Simulation summary

AMSET in r2SCAN gives hexagonal SrNaP (P-62m) (temperature: 300, carriers: electrons, doping: 19) an n-type carrier mobility at 300 K computed with AMSET of 63 cm² V⁻¹ s⁻¹, an AMSET-predicted Seebeck coefficient α at 300 K for 10¹⁹ cm⁻³ electron doping of -182 μV/K and a peak n-type thermoelectric power factor S²σ at 300 K from AMSET of 6.7 μW/(cm K²).

AMSET without the carriers' screening of phonons (r2SCAN's bands fitted to HSE06's, with spin-orbit coupling) predicts that tetragonal copper aluminium ditelluride (CuAlTe$_2$) (I-42d) has an n-type carrier mobility at 300 K computed with AMSET of 836 cm² V⁻¹ s⁻¹, a peak n-type thermoelectric power factor S²σ at 300 K from AMSET of 33.8 μW/(cm K²), an AMSET-predicted Seebeck coefficient α at 300 K for 10¹⁹ cm⁻³ electron doping of -197 μV/K, a peak n-type ZT at 300 K with an assumed lattice thermal conductivity of 0.39, an electron mobility μ$_e$ at 300 K along the second-highest-mobility axis (AMSET) of 808 cm² V⁻¹ s⁻¹ and an intrinsic electron–polar-phonon scattering rate at 300 K of 9.0 per ps.

AMSET without the carriers' screening of phonons (r2SCAN's bands fitted to HSE06's, with spin-orbit coupling) gives wurtzite-stannite copper cadmium germanium sulfide (Pmn2$_1$) an n-type carrier mobility at 300 K computed with AMSET of 405 cm² V⁻¹ s⁻¹, a peak n-type thermoelectric power factor S²σ at 300 K from AMSET of 4.2 μW/(cm K²), an AMSET-predicted Seebeck coefficient α at 300 K for 10¹⁹ cm⁻³ electron doping of -119 μV/K, a peak n-type ZT at 300 K with an assumed lattice thermal conductivity of 0.11, an electron mobility μ$_e$ at 300 K along the second-highest-mobility axis (AMSET) of 391 cm² V⁻¹ s⁻¹ and an intrinsic electron–polar-phonon scattering rate at 300 K of 20.6 per ps.

AMSET in r2SCAN with spin-orbit coupling predicts that tetragonal ZnBaAsF (P4/nmm) (temperature: 300, carriers: electrons, doping: 19) has an n-type carrier mobility at 300 K computed with AMSET of 83 cm² V⁻¹ s⁻¹, an AMSET-predicted Seebeck coefficient α at 300 K for 10¹⁹ cm⁻³ electron doping of -177 μV/K and a peak n-type thermoelectric power factor S²σ at 300 K from AMSET of 8.0 μW/(cm K²).

AMSET without the carriers' screening of phonons (r2SCAN's bands fitted to HSE06's, with spin-orbit coupling) predicts that monoclinic ScBi$_2$Se$_4$Cl (C2/m) has an n-type carrier mobility at 300 K computed with AMSET of 49 cm² V⁻¹ s⁻¹, a peak n-type thermoelectric power factor S²σ at 300 K from AMSET of 1.7 μW/(cm K²), an AMSET-predicted Seebeck coefficient α at 300 K for 10¹⁹ cm⁻³ electron doping of -161 μV/K, a peak n-type ZT at 300 K with an assumed lattice thermal conductivity of 0.05, an electron mobility μ$_e$ at 300 K along the second-highest-mobility axis (AMSET) of 44 cm² V⁻¹ s⁻¹ and an intrinsic electron–polar-phonon scattering rate at 300 K of 106.9 per ps.

AMSET without the carriers' screening of phonons (r2SCAN's bands fitted to HSE06's, with spin-orbit coupling) predicts that Cd4ZnSe5 (R3m) has an n-type carrier mobility at 300 K computed with AMSET of 392 cm² V⁻¹ s⁻¹, a peak n-type thermoelectric power factor S²σ at 300 K from AMSET of 2.7 μW/(cm K²), an AMSET-predicted Seebeck coefficient α at 300 K for 10¹⁹ cm⁻³ electron doping of -84 μV/K, a peak n-type ZT at 300 K with an assumed lattice thermal conductivity of 0.07, an electron mobility μ$_e$ at 300 K along the second-highest-mobility axis (AMSET) of 413 cm² V⁻¹ s⁻¹ and an intrinsic electron–polar-phonon scattering rate at 300 K of 34.5 per ps.

AMSET without the carriers' screening of phonons (r2SCAN's bands fitted to HSE06's, with spin-orbit coupling) gives rhombohedral ordered Hg$_{0.2}$Cd$_{0.8}$Se (R3m) an n-type carrier mobility at 300 K computed with AMSET of 559 cm² V⁻¹ s⁻¹, a peak n-type thermoelectric power factor S²σ at 300 K from AMSET of 2.7 μW/(cm K²), an AMSET-predicted Seebeck coefficient α at 300 K for 10¹⁹ cm⁻³ electron doping of -67 μV/K, a peak n-type ZT at 300 K with an assumed lattice thermal conductivity of 0.07, an electron mobility μ$_e$ at 300 K along the second-highest-mobility axis (AMSET) of 598 cm² V⁻¹ s⁻¹ and an intrinsic electron–polar-phonon scattering rate at 300 K of 31.8 per ps.

AMSET in r2SCAN gives trigonal Cd$_2$CaP$_2$ (P-3m1) (temperature: 300, carriers: electrons, doping: 19) an n-type carrier mobility at 300 K computed with AMSET of 343 cm² V⁻¹ s⁻¹, an AMSET-predicted Seebeck coefficient α at 300 K for 10¹⁹ cm⁻³ electron doping of -132 μV/K and a peak n-type thermoelectric power factor S²σ at 300 K from AMSET of 10.8 μW/(cm K²).

AMSET in r2SCAN with spin-orbit coupling gives monoclinic sodium tetrachloroindate (NaInCl$_4$) (P2/c) (temperature: 300, carriers: electrons, doping: 19) an n-type carrier mobility at 300 K computed with AMSET of 10.6 cm² V⁻¹ s⁻¹, an AMSET-predicted Seebeck coefficient α at 300 K for 10¹⁹ cm⁻³ electron doping of -217 μV/K and a peak n-type thermoelectric power factor S²σ at 300 K from AMSET of 2.7 μW/(cm K²).